Ga_i near the a-HfO2/a-InGaZn4O7 interface (1.0 Å into the amorphous InGaZn4O7 from interface 2, bonded to 5 O at charge +3) was studied in TASK (remark: one site in one model; shallow levels aren't counted; includes a wider rearrangement of the stack; the defect moves or rebonds away from this site), where its equilibrium charge state over the entire bandgap of amorphous InGaZn4O7 equals 3 e.

Within TASK, a regular O atom (as a self-trapping site) near the interface of amorphous Al2O3 on amorphous InGaZn4O7 (site in the amorphous Al2O3 film, 3.0 Å off interface 1, CN = 2 (Al)) (remark: one site in one model; shallow levels aren't counted) is found to have an equilibrium charge state over the entire bandgap of amorphous InGaZn4O7 of 0.00 e.